When ZnHfN2 (space group P6_3mc, No. 186) is calculated with DFT-r2SCAN, the net magnetic moment is 0.00 μB per atom.
We ran DFT-r2SCAN on a neutral vacancy on the Zn sublattice in ZnIn4As4Te (space group I-4, No. 82) and found that its change of the net moment by a vacancy is 0.00 μB.
We ran LAK on Ba7Ca16ZnP16 (space group P3m1, No. 156) and found that its density is 2.88 g/cm³ and its energy above competing phases is 62 meV/atom.
We ran DFT-r2SCAN on ZnAl3GeN5 (space group P1, No. 1) and found that its shear modulus is 119 GPa and its Young's modulus is 297 GPa.
When Rb8K8Na7InAl8F48 (space group Fm-3m) is calculated with DFT-r2SCAN, the formation energy is -3.42 eV per atom.
We ran DFT-r2SCAN on NiAl3Si2O10 (space group Pca21) and found that its formation energy is -2.82 eV per atom.
We ran DFT-r2SCAN on NbNi (space group R-3m) and found that its shear modulus is 96 GPa and its Young's modulus is 249 GPa. Experimentally, NbNi (amorphous) has a Young's modulus of 132 GPa (298 K).
We ran DFT-r2SCAN on Ag3CdAl2 (space group P3m1, No. 156) and found that its shear modulus is 36.2 GPa and its Young's modulus is 96.3 GPa.
We ran DFT-r2SCAN on Pb3CdRu4O14 (space group R-3m, No. 166) and found that its formation energy is -1.22 eV per atom.
When lanthanum disilicide (space group P4_2/mmc, No. 131) is calculated with DFT-r2SCAN, the volume is 21.8 Å³ per atom.
When ilmenite-type zinc metatitanate (space group R-3, No. 148) is calculated with DFT-HSE06, the volume is 10.3 Å³ per atom.
We ran DFT-r2SCAN on CsZr3Ta6N12 (space group P-31m, No. 162) and found that its volume is 14.7 Å³ per atom.